First-principles data

Within CCSD(T)//PBE0-D3(BJ), the gas-phase reaction Al(CH2CHCH2)(N(CH3)2)2 → Al(CH2CHCH)(N(CH3)2) + HN(CH3)2 (remark: not checked against measurements) is found to have a reaction enthalpy at 298 K of 166.2 kJ/mol. A Zn atom (bonded to 4 O at 1.95 to 2.02 Å) in amorphous InGaZnO4 (cooled at 270 K/ps) (defect-free, quenched sample 7) was studied in HSE06 on r2SCAN geometries (remark: such values missed their lab check; a learned potential made the glass), where its quadrupole coupling C_Q of ⁶⁷Zn equals 10.2 MHz. Ga4 Ti2 Zr1 [I4/mmm, No. 139] (r²SCAN geometry) was studied in LAK, where its ballistic conductance per area (across the (001) plane) equals 0.744 ×10¹⁵ S/m², its ballistic conductance per area (across the (100) plane) equals 0.470 ×10¹⁵ S/m², its ballistic conductance per area (across the (110) plane) equals 0.447 ×10¹⁵ S/m², its ballistic conductance per area (across the (101) plane) equals 0.627 ×10¹⁵ S/m² and its ballistic conductance per area (across the (111) plane) equals 0.585 ×10¹⁵ S/m². Rh on Si's site in 3C-SiC [F-43m] (in its lowest form at each charge) was studied in HSE06 (remark: not checked against measurements), where its relaxation volume (charge +1, Fermi level at the valence band top) equals 4.1 Å³, its relaxation volume (charge +1, Fermi level at the conduction band bottom) equals 3.7 Å³, its slope of the formation energy with tensile biaxial strain in the (001) plane (charge +1, Fermi level at the valence band top) equals -78 meV/% and its slope of the formation energy with tensile strain under uniaxial stress along [110] (charge +1, Fermi level at the valence band top) equals -41 meV/%. Within transition-state theory with Eckart tunneling on ωB97M-V//ωB97X-D3(BJ), the gas-phase ligand exchange Pt(MeCp)(CH3)3 + Si2H6 → PtH(MeCp)(CH3)2 + CH3SiH2SiH3 (remark: not checked against measurements; part of the path wasn't followed, so the barrier may be higher) is found to have a log10 of the rate constant in cm³ molecule⁻¹ s⁻¹ (100 °C, high-pressure limit) of -35.6, a log10 of the rate constant in cm³ molecule⁻¹ s⁻¹ (200 °C, high-pressure limit) of -31.3, a log10 of the rate constant in cm³ molecule⁻¹ s⁻¹ (300 °C, high-pressure limit) of -28.5 and a log10 of the rate constant in cm³ molecule⁻¹ s⁻¹ (400 °C, high-pressure limit) of -26.5. an La_Hf–V_O pair at the 180° domain wall lying in the (010) plane of the polar o-phase (Pca2₁) of HfO2 (tetragonal distortion in antiphase across a Pbca-like boundary, polar layers not offset, net charge +1, pair at nonpolar parent coordinates (0, 0, 0) and (0.25, -0.25, 0.25), O site of coordination number 3, 53 Å² of boundary per pair) was studied in LDA on r2SCAN+rVV10 geometries (remark: not checked against measurements; the defect's form is only metastable; a lower form on the path isn't counted; uncorrected for its images' field, which can attract the wall), where its binding energy to the wall (positive if they attract) equals -0.038 eV. the gas-phase dissociative ionization e⁻ + Ru(CO)4(OH2) → Ru(CO)3(OH2)⁺ + CO + 2 e⁻ was studied in ωB97M-V//ωB97X-D3(BJ) (remark: not checked against measurements; far from the other functionals), where its thermochemical threshold energy at 0 K equals 7.60 eV. Within PBEsol, the Σ9 (771)/(-5-57)[1-10] asymmetric tilt grain boundary in diamond-cubic C (remark: not checked against measurements; a lower structure may exist) is found to have a work of separation of 7.61 J/m². the gas-phase dissociation P(tBu)Cl2 → P(tBu)Cl + Cl was studied in r2SCAN-D4//ωB97X-D3(BJ) (remark: not checked against measurements), where its bond dissociation energy at 0 K equals 3.43 eV. Within rev-vdW-DF2//r2SCAN+rVV10, SiMe3(NMe2) adsorbed on hydroxylated monoclinic HfO2(-111), with 2.3 terminal OH and 2.3 bridging OH per nm² (intact molecule, surface coverage 0.76 nm^-2) (remark: not checked against measurements) is found to have an adsorption energy (negative if bound) of -0.98 eV. Within r2SCAN with a full core hole, an O atom (neighbours Zn at 1.95 Å (which has 4 O), Zn at 1.95 Å (4 O), In at 2.12 Å (5 O), Zn at 2.14 Å (5 O)) in amorphous oxide with a metal composition of In:Ga:Zn = 5:1:6 (pristine structure from quench run 4, 1 eV line broadening, absolute energy scale set by the measured peak of ZnO) (remark: not checked against measurements; a learned potential made the glass) is found to have a peak cross-section of the O K-edge absorption (1st of 2 peaks) of 1.00 Mb and a peak cross-section of the O K-edge absorption (2nd of 2 peaks) of 0.60 Mb. An O atom (bonded to 2 In and 1 Ga at 1.84 to 2.09 Å) in amorphous oxide with a metal composition of In:Ga:Zn = 2:2:1 (pristine structure from quench run 8) was studied in LAK on r2SCAN geometries (remark: such values missed their lab check; a learned potential made the glass), where its quadrupole coupling C_Q of ¹⁷O equals 4.42 MHz. the gas-phase reaction Ag(hfac)(SMe2) → Ag(hfac) + Me2S (hfac: hexafluoroacetylacetonato) was studied in a collision-limit estimate on PBE0-D3(BJ) (remark: not checked against measurements), where its log10 of an upper bound on the high-pressure rate constant in s⁻¹ (200 °C) equals 4.8, its log10 of an upper bound on the high-pressure rate constant in s⁻¹ (300 °C) equals 7.2 and its log10 of an upper bound on the high-pressure rate constant in s⁻¹ (400 °C) equals 8.9. Within a collision-limit estimate on ωB97M(2)//PBE0-D3(BJ), the gas-phase reaction SiH3(NHEt) → SiH3 + NHEt (remark: not checked against measurements) is found to have a log10 of an upper bound on the high-pressure rate constant in s⁻¹ (200 °C) of -26.4, a log10 of an upper bound on the high-pressure rate constant in s⁻¹ (300 °C) of -18.5 and a log10 of an upper bound on the high-pressure rate constant in s⁻¹ (400 °C) of -13.0. the reaction SiClN(CH3)2* → N(CH3)2* + SiCl* on Si-terminated CoSi2(111) was studied in r2SCAN+rVV10//rev-vdW-DF2 (remark: not checked against measurements), where its reaction energy (each species adsorbed separately) equals -0.16 eV. the hydroxylated (0001) face of hexagonal-phase La2O3 in a rearranged configuration with OH, after adsorbing 6.7 molecules of HF per square nanometer (A = 1.20 nm² per surface cell) was studied in r2SCAN+rVV10 (remark: a rebuilt layer, which a real surface needn't reach; from a provisional projection), where its mean ICOHP of the intact back bonds to O before the modification (lifted surface La bonded to 3 F of the added atoms) equals -3.50 eV and its mean ICOHP of the intact back bonds to O after the modification (lifted surface La bonded to 3 F of the added atoms) equals -3.05 eV. a near-interface Si dangling bond with one O and two Si back-bonds at SiO2-covered Si0.75Ge0.25(001) strained to Si (0.7 Å into the Si0.75Ge0.25 from interface 2, total charge 0, reaction: Si• + HF → Si-F + H) was studied in r2SCAN (remark: one path at one site in one model; the released atom ends up bonded, not free; not checked against measurements), where its forward barrier equals 0.78 eV, its reverse barrier equals 1.69 eV and its reaction energy (final less initial state) equals -0.92 eV. the gas-phase reaction HfCpH3 → HfCpH2 + H was studied in r2SCAN-D4//PBE0-D3(BJ) (remark: not checked against measurements), where its bond dissociation enthalpy at 298 K equals 321.3 kJ/mol. Within RPBE, Zn at the Al position (Zn_Al) in B2 ruthenium aluminide (remark: not checked against measurements) is found to have an isotropic principal value of the elastic dipole (positive if it expands the crystal) of 0.7 eV. Within optB88-vdW//rev-vdW-DF2, the reaction Ru(CH3C(O)CHC(CH2)O)(acac)(CO)2* → Ru(acac)(CO)2* + CH3C(O)CHC(CH2)O* on Ru(10-11) (acac: acetylacetonate) (remark: this method puts whole depositions too far uphill) is found to have a reaction energy (each species adsorbed separately) of -0.89 eV. antipolar orthorhombic (Pbca) ZrO2 with La on 12.5% of the cation sites and compensating vacancies on 3.12% of the O sites, with the dopants filling adjacent cation planes in turn, normal to the polar phase's a axis (fully relaxed Zr28La4O62 supercell) was studied in r2SCAN+rVV10, where its volume per cation site equals 35.07 Å³. Within ωB97M-V//ωB97X-D3(BJ), the gas-phase dissociation NbI5 → NbI4 + I (remark: not checked against measurements; far from the other functionals) is found to have a bond dissociation energy at 0 K of 1.03 eV. Within r2SCAN+rVV10, perovskite SrTiO3 with 1 Zn for Sr in 8 formula units (stress-free, space group Amm2, pseudocubic axes a ≤ b ≤ c) (remark: not checked against measurements) is found to have a lattice constant a of 3.841 Å, a lattice constant b of 3.926 Å, a lattice constant c of 3.926 Å, a volume per formula unit of 59.20 Å³, a mean bond angle at the anions that join octahedra of 165.3 degrees and a largest deviation of a cell angle from 90° of 0.8 degrees. Within HSE06-D3(BJ)//r2SCAN+rVV10, the reaction H* + H* → H2(g) (recombinative desorption) at the two atoms of one dimer (Si-H and Si-H) on Si(001) 2×1 surface without co-adsorbates (lateral cell area of 2.36 nm²) (remark: not checked against measurements) is found to have a reaction energy (to the separated products) of 2.04 eV, a reaction energy (to the adsorbed products, before desorption) of 1.94 eV and a desorption energy of the gaseous product of 0.10 eV. Within PBE0-D3(BJ)//ωB97X-D3(BJ), the gas-phase ion-pair formation e⁻ + Ti(CF3)(OMe)3 → Ti(CF3)(OMe)2⁺ (rearranged) + OCH3⁻ + e⁻ (remark: not checked against measurements) is found to have a thermochemical threshold energy at 0 K of 8.73 eV. Within LAK + Landauer transport, an B interstitial at the Σ3 (112)[1-10] symmetric tilt grain boundary of CsCl-type NiAl (solute coverage of 1.24 nm⁻²) (remark: the same calculation in r2SCAN missed its lab check on pure metals' clean boundaries; may not be converged) is found to have a specific resistance added to the clean boundary's of 0.104 fΩ m², a specific resistance of 0.410 fΩ m², a mean electron reflection probability of 30.0 % and a Landauer conductance per area of 0.7317 ×10¹⁵ S/m². adsorbed SiCl on the Ni-terminated (100) surface of δ-Ni2Si (axis setting b < a < c) (lateral cell area: 1.05 nm²) was studied in rev-vdW-DF2 (remark: at best metastable in rev-vdW-DF2), where its work function (11.5 per nm²) equals 5.41 eV and its mean Bader charge per adsorbate (11.5 per nm²) equals 0.24 e. Within harmonic transition-state theory on optB88-vdW//rev-vdW-DF2, the loss of one H atom from adsorbed CHCH(CH)O to the Ir(211) surface, leaving CHCH(C)O* and H* (remark: the same calculation in rev-vdW-DF2 missed its lab check on barriers) is found to have a log10 of the forward rate constant in s⁻¹ (200 °C) of 5.9, a log10 of the forward rate constant in s⁻¹ (300 °C) of 7.2, a log10 of the forward rate constant in s⁻¹ (400 °C) of 8.1 and a log10 of the backward rate constant in s⁻¹ (300 °C, per site at unit coverages) of 6.3. The reaction GaCl3(g) → GaCl2* + Cl* (dissociative adsorption; GaCl2 goes to the N rest atom and Cl to the Ga adatom) at an adatom and the nearest rest atom (bare Ga and bare N) on GaN(000-1)-(2×2)-Ga_ad, clean surface (lateral cell area of 1.05 nm²) was studied in r2SCAN+rVV10, where its zero-point correction to the activation barrier (from the adsorbed state) equals -0.01 eV, its zero-point correction to the transition-state energy (relative to the separated reactants) equals 0.02 eV, its zero-point correction to the adsorption energy before reaction equals 0.03 eV and its zero-point correction to the reaction energy (from the separated reactants to the product) equals 0.03 eV. The reaction H* + H* → H2(g) (recombinative desorption) at two neighbouring top atoms (B-H and Ga-H) on H-covered (0001) surface of GaN (0.75 ML H coverage, 1.05 nm² surface cell) was studied in rev-vdW-DF2//r2SCAN+rVV10 (remark: r2SCAN+rVV10 missed its lab check on barriers), where its activation barrier equals 1.83 eV and its reverse barrier (from the adsorbed products) equals 0.47 eV. tetragonal (P42/nmc) HfO2 with Sc on 6.25% of the cation sites and compensating vacancies on 1.56% of the O sites (clamped to the polar phase's (111) plane at -3% biaxial strain, in its own lowest orientation, one quasi-random Hf30Sc2O63 cell) was studied in r2SCAN (remark: not checked against measurements; the tetragonal cell is distorted, and is tetragonal only on average), where its mean optical permittivity equals 4.56. the SiHN(C(CH3)(NCH(CH3)2))(CH(CH3)2)/Cu(111) adsorption system was studied in rev-vdW-DF2 (remark: this method missed its lab check), where its formation energy (against CH4(g), NH3(g), SiH4(g) and H2(g)) equals 5.61 eV.